Computed values

L12-ordered Au3Cu, -1.5% axial strain in the [111] direction; r2SCAN+D3(BJ); theoretical band gap 0.00 eV; vs experimental value: unstrained Au3Cu (ordered L1_2, Pm-3m): band gap 0 eV (metallic, no gap)
Rb2Ag2SeTe (space group P-6m2); hybrid DFT (HSE06) (remark: without LO-TO splitting); highest zone-center phonon frequency 154 cm-1
LiCa2AgF6 (space group R3); r2SCAN+D4; lowest optical phonon at the zone centre (negative if imaginary) 60.83 cm⁻¹; mean electronic relative permittivity 2.271; long-wavelength refractive index (mean over directions) 1.507; birefringence (extraordinary less ordinary index) -0.007
zinc-blende CdS (space group F-43m), -0.5% uniaxial strain along [001]; r2SCAN50; theoretical band gap 4.58 eV; vs experimental value: unstrained CdS (cubic, F-43m): band gap 2.41 eV
NaK2F3 (space group I4/mmm); DFT (PBEsol) (remark: doubtful); hole mass (harmonic mean over directions) 3.573 m_e
PdAl (space group R-3m); DFT (PBEsol); volume 14.1 Å³/atom
AgAu (space group Pmma), on the lattice of PdAu; PET-OMAD-S (machine-learned potential); lowest optical phonon at the zone centre (negative if imaginary) 64.22 cm⁻¹
SrHfO3 (space group Cmcm); mBEEF; formation energy -3.57 eV/atom; vs experimental value: SrHfO3 (monoclinic): formation enthalpy -1827 kJ/mol
BeMn3Se4 (space group Cm); DFT-LDA; net magnetic moment 0.00 μB/atom
RbAlGeBr6 (space group P312); DFT (r2SCAN); volume 35.2 Å³/atom
La2Ni2GaAs (space group P-6m2); DFT (r2SCAN); density 7.072 g/cm³; mean distance to the nearest neighbour 2.653 Å; lattice constant a 4.150 Å; lattice constant c 8.501 Å; mean distance from the Ga site to its 3 nearest neighbours 2.396 Å
KTlSSe (space group I212121); DFT (r2SCAN); hole mass (harmonic mean over directions) 0.643 m_e
Ag2HgGeSSe3 (space group Cm); DFT (PBEsol); shear modulus (Hill average) 14.93 GPa; Young's modulus (Hill average) 40.91 GPa; Poisson's ratio (Hill average) 0.370; longitudinal speed of sound in a polycrystal 3.383 km/s; transverse speed of sound in a polycrystal 1.536 km/s; elastic Debye temperature 176.7 K
Al2S2ClBr (space group Cm), (010) in-plane biaxial strain of +1.2%; r2SCAN+rVV10; theoretical band gap 3.84 eV
TiAgZnCd (space group P4mm); PET-OMAD-S (machine-learned potential); bulk modulus 103 GPa
LiHg2TlSe2S2 (space group C2); DFT (r2SCAN); formation energy -0.50 eV/atom